Sr<sub>3</sub>P in R-3m, rhombohedral by r²SCAN+rVV10 → μ_P 0.06 μB